1. methylated amorphous SiO2 with 2.8 Si-CH3/nm² and 1.4 OH/nm² (model of SiOCH), diethyl disulfide adsorbed, 1.45 nm² surface unit cell: transition-state theory on optB88-vdW//r²SCAN+rVV10 (remark: not checked against measurements; one patch of a glass that a learned potential made; the slab may have a lower form) activation energy for molecular desorption from the Arrhenius equation at 250 °C 0.84 eV, lg(k_des/s⁻¹), molecular desorption, T = 150 °C 7.0, lg(k_des/s⁻¹), molecular desorption, T = 250 °C 8.9, lg(k_des/s⁻¹), molecular desorption, T = 350 °C 10.2, lg(k_des/s⁻¹), molecular desorption, T = 450 °C 11.1
2. wurtzite-structure (B4) CoO(0001) with 5.7 bridging OH per nm², standing in for the native oxide of cobalt, MoCl5 adsorbed on a full inhibitor layer of butanethiol (bound by BuSH + OH* → C4H9S* + H2O; 5.7 per nm²), 1.40 nm² surface unit cell: transition-state theory on optB88-vdW//r²SCAN+rVV10 (remark: not checked against measurements; this method nearly closes the oxide's gap; with estimated vibrations) activation energy for molecular desorption from the Arrhenius equation at 400 °C 0.76 eV, lg(k_des/s⁻¹), molecular desorption, T = 250 °C 9.2, lg(k_des/s⁻¹), molecular desorption, T = 400 °C 10.9, lg(k_des/s⁻¹), molecular desorption, T = 550 °C 11.9
3. clean Ru(0001), tetrakis(tert-butoxo)hafnium adsorbed on a full inhibitor layer of pyridine (bound by pyridine → pyridine*; 2.5 per nm²), 1.57 nm² surface unit cell: transition-state theory on r²SCAN+rVV10 (remark: not checked against measurements; with estimated vibrations) activation energy for molecular desorption from the Arrhenius equation at 250 °C 1.12 eV, log10 of the pre-exponential for desorption of the adsorbed molecule without reaction, in s⁻¹, at 250 °C 20.8, lg(k_des/s⁻¹), molecular desorption, T = 150 °C 7.5, lg(k_des/s⁻¹), molecular desorption, T = 250 °C 10.1, lg(k_des/s⁻¹), molecular desorption, T = 350 °C 11.8
4. Cu2O(100) model of the Cu native oxide, with 5.6 bridging OH sites per nm², aniline adsorbed, 1.43 nm² surface unit cell: transition-state theory on rev-vdW-DF2//r²SCAN+rVV10 (remark: not checked against measurements) activation energy for molecular desorption from the Arrhenius equation at 250 °C 0.65 eV, lg(k_des/s⁻¹), molecular desorption, T = 150 °C 9.6, lg(k_des/s⁻¹), molecular desorption, T = 250 °C 11.1, lg(k_des/s⁻¹), molecular desorption, T = 350 °C 12.1, lg(k_des/s⁻¹), molecular desorption, T = 450 °C 12.8
5. clean W(110), HfI4 adsorbed on a full inhibitor layer of bis(dimethylamino)dimethylsilane (bound by SiMe2(NMe2)2 → SiC4H12N* + C2H6N*; 1.3 per nm²), less one molecule per cell,, 1.48 nm² surface unit cell: transition-state theory on r²SCAN+rVV10 (remark: not checked against measurements; with estimated vibrations) activation energy for molecular desorption from the Arrhenius equation at 250 °C 4.48 eV, log10 of the pre-exponential for desorption of the adsorbed molecule without reaction, in s⁻¹, at 250 °C 18.8, lg(k_des/s⁻¹), molecular desorption, T = 150 °C -34.6, lg(k_des/s⁻¹), molecular desorption, T = 250 °C -24.3, lg(k_des/s⁻¹), molecular desorption, T = 350 °C -17.4
6. bare Mo(110), bis(diethylamino)silane adsorbed on a full inhibitor layer of (dimethylamino)trimethylsilane (bound by SiMe3(NMe2) → SiC5H14N* + ½ H2; 2.0 per nm²), less one molecule per cell,, 1.54 nm² cell: transition-state theory on rev-vdW-DF2//r²SCAN+rVV10 (remark: not checked against measurements; with estimated vibrations) activation energy for molecular desorption from the Arrhenius equation at 250 °C 3.08 eV, lg(k_des/s⁻¹), molecular desorption, T = 150 °C -16.5, lg(k_des/s⁻¹), molecular desorption, T = 250 °C -9.4, lg(k_des/s⁻¹), molecular desorption, T = 350 °C -4.7
7. amorphous Si3N4 with 4.3 NH2 and 4.3 NH per nm², MoCl5 adsorbed on a full inhibitor layer of butanoic acid (bound by nPrCOOH + NH2* → C4H7O2* + NH3; 4.3 per nm²), less one molecule per cell,, 1.16 nm² cell: transition-state theory on optB88-vdW//r²SCAN+rVV10 (remark: not checked against measurements; one patch of a glass that a learned potential made; the slab has a lower form; with estimated vibrations) activation energy for molecular desorption from the Arrhenius equation at 400 °C 1.05 eV, lg(k_des/s⁻¹), molecular desorption, T = 250 °C 8.9, lg(k_des/s⁻¹), molecular desorption, T = 400 °C 11.2, lg(k_des/s⁻¹), molecular desorption, T = 550 °C 12.6
8. amorphous HfO2 with 6.7 OH per nm², benzaldehyde adsorbed, 1.19 nm² cell: transition-state theory on rev-vdW-DF2//r²SCAN+rVV10 (remark: not checked against measurements; one patch of a glass that a learned potential made) activation energy for molecular desorption from the Arrhenius equation at 250 °C 1.02 eV, lg(k_des/s⁻¹), molecular desorption, T = 150 °C 5.8, lg(k_des/s⁻¹), molecular desorption, T = 250 °C 8.2, lg(k_des/s⁻¹), molecular desorption, T = 350 °C 9.7, lg(k_des/s⁻¹), molecular desorption, T = 450 °C 10.8
9. amorphous Al2O3 with 7.2 OH per nm², bis(cyclopentadienyl)dihydridomolybdenum adsorbed on a full inhibitor layer of aniline (bound by aniline + OH* → C6H6N* + H2O; 4.5 per nm²), less one molecule per cell,, 1.11 nm² cell: transition-state theory on HSE06-D3(BJ)//r²SCAN+rVV10 (remark: not checked against measurements; one patch of a glass that a learned potential made; the slab has a lower form; with estimated vibrations) activation energy for molecular desorption from the Arrhenius equation at 250 °C 0.65 eV, lg(k_des/s⁻¹), molecular desorption, T = 150 °C 9.3, lg(k_des/s⁻¹), molecular desorption, T = 250 °C 10.8, lg(k_des/s⁻¹), molecular desorption, T = 350 °C 11.8
10. clean Ta(110), aniline adsorbed, 1.23 nm² surface unit cell: transition-state theory on optB88-vdW//r²SCAN+rVV10 (remark: not checked against measurements) activation energy for molecular desorption from the Arrhenius equation at 250 °C 2.91 eV, lg(k_des/s⁻¹), molecular desorption, T = 150 °C -15.3, lg(k_des/s⁻¹), molecular desorption, T = 250 °C -8.6, lg(k_des/s⁻¹), molecular desorption, T = 350 °C -4.1, lg(k_des/s⁻¹), molecular desorption, T = 450 °C -0.9
11. hydroxylated m-ZrO2(-111), bridging OH coverage 4.5 nm⁻², tetrakis(dimethylamido)zirconium adsorbed, 1.33 nm² surface unit cell: transition-state theory on HSE06-D3(BJ)//r²SCAN+rVV10 (remark: not checked against measurements; includes a rearrangement of the surface) activation energy for molecular desorption from the Arrhenius equation at 250 °C 3.10 eV, lg(k_des/s⁻¹), molecular desorption, T = 150 °C -11.4, lg(k_des/s⁻¹), molecular desorption, T = 250 °C -4.3, lg(k_des/s⁻¹), molecular desorption, T = 350 °C 0.5, lg(k_des/s⁻¹), molecular desorption, T = 450 °C 3.9
12. bare WC(0001), ending in W, bis(ethylcyclopentadienyl)ruthenium adsorbed on a full inhibitor layer of aniline (bound by aniline → C6H6N* + ½ H2; 3.4 per nm²), 0.88 nm² surface unit cell: transition-state theory on optB88-vdW//r²SCAN+rVV10 (remark: not checked against measurements; crowded by its periodic images; with estimated vibrations) activation energy for molecular desorption from the Arrhenius equation at 250 °C 1.17 eV, lg(k_des/s⁻¹), molecular desorption, T = 150 °C 4.2, lg(k_des/s⁻¹), molecular desorption, T = 250 °C 6.9, lg(k_des/s⁻¹), molecular desorption, T = 350 °C 8.7
13. bare C54 TiSi2(001) surface, MoCl5 adsorbed on a full inhibitor layer of butanethiol (bound by BuSH → C4H9S* + H*; 5.1 per nm²), 1.57 nm² surface unit cell: transition-state theory on r²SCAN+rVV10 (remark: not checked against measurements; each molecule is taken to wait as the bound ion; the adsorbed precursor is ionized, so this holds only at about one per cell; the slab has a lower form; with estimated vibrations) activation energy for molecular desorption from the Arrhenius equation at 400 °C 1.48 eV, log10 of the pre-exponential for desorption of the adsorbed molecule without reaction, in s⁻¹, at 400 °C 16.8, lg(k_des/s⁻¹), molecular desorption, T = 250 °C 2.6, lg(k_des/s⁻¹), molecular desorption, T = 400 °C 5.8, lg(k_des/s⁻¹), molecular desorption, T = 550 °C 7.8
14. non-crystalline TiO2 with 4.1 surface OH groups per square nanometer, HfCl4 adsorbed on a full inhibitor layer of acetylacetone (enol) (bound by Hacac + OH* → C5H7O2* + H2O; 2.0 per nm²), 1.46 nm² surface unit cell: transition-state theory on HSE06-D3(BJ)//r²SCAN+rVV10 (remark: not checked against measurements; one patch of a glass that a learned potential made; with estimated vibrations) activation energy for molecular desorption from the Arrhenius equation at 250 °C 2.14 eV, lg(k_des/s⁻¹), molecular desorption, T = 150 °C -7.1, lg(k_des/s⁻¹), molecular desorption, T = 250 °C -2.2, lg(k_des/s⁻¹), molecular desorption, T = 350 °C 1.1
15. clean Cu(111), bis(ethylcyclopentadienyl)ruthenium adsorbed on a full inhibitor layer of CF3COOH (bound by CF3COOH → C2O2F3* + ½ H2; 6.1 per nm²), 1.48 nm² surface unit cell: transition-state theory on optB88-vdW//r²SCAN+rVV10 (remark: not checked against measurements; the adsorbed precursor is ionized, so this holds only at about one per cell; with estimated vibrations) activation energy for molecular desorption from the Arrhenius equation at 250 °C 1.11 eV, lg(k_des/s⁻¹), molecular desorption, T = 150 °C 5.0, lg(k_des/s⁻¹), molecular desorption, T = 250 °C 7.5, lg(k_des/s⁻¹), molecular desorption, T = 350 °C 9.2
16. amorphous Ta2O5 (4.7 OH per nm²) with Ru(EtCp)2 chemisorbed at a surface O-H site as O-Ru(EtCp)* after loss of one ethylcyclopentadiene molecule, H2 adsorbed, 1.27 nm² surface unit cell: transition-state theory on ωB97M-V//r²SCAN+rVV10 (remark: not checked against measurements; one patch of a glass that a learned potential made; the adsorbed molecule has a nearly broken bond; the slab has a lower form) activation energy for molecular desorption from the Arrhenius equation at 250 °C 0.46 eV, lg(k_des/s⁻¹), molecular desorption, T = 150 °C 10.0, lg(k_des/s⁻¹), molecular desorption, T = 250 °C 11.1, lg(k_des/s⁻¹), molecular desorption, T = 350 °C 11.8, lg(k_des/s⁻¹), molecular desorption, T = 450 °C 12.3
17. bare Co(0001), HfCl4 adsorbed on a full inhibitor layer of aniline (bound by aniline → C6H6N* + ½ H2; 2.0 per nm²), less one molecule per cell,, 1.47 nm² cell: transition-state theory on rev-vdW-DF2//r²SCAN+rVV10 (remark: not checked against measurements; with estimated vibrations) activation energy for molecular desorption from the Arrhenius equation at 250 °C 2.18 eV, lg(k_des/s⁻¹), molecular desorption, T = 150 °C -8.5, lg(k_des/s⁻¹), molecular desorption, T = 250 °C -3.5, lg(k_des/s⁻¹), molecular desorption, T = 350 °C -0.1
18. bare TiN(100), MoO2Cl2 adsorbed on a full inhibitor layer of trimethoxy(phenyl)silane (bound by SiPh(OMe)3 → SiC8H11O2* + CH3O*; 1.1 per nm²), less one molecule per cell,, 1.78 nm² cell: transition-state theory on r²SCAN+rVV10 (remark: not checked against measurements; with estimated vibrations) activation energy for molecular desorption from the Arrhenius equation at 400 °C 5.03 eV, log10 of the pre-exponential for desorption of the adsorbed molecule without reaction, in s⁻¹, at 400 °C 19.1, lg(k_des/s⁻¹), molecular desorption, T = 250 °C -29.4, lg(k_des/s⁻¹), molecular desorption, T = 400 °C -18.5, lg(k_des/s⁻¹), molecular desorption, T = 550 °C -11.7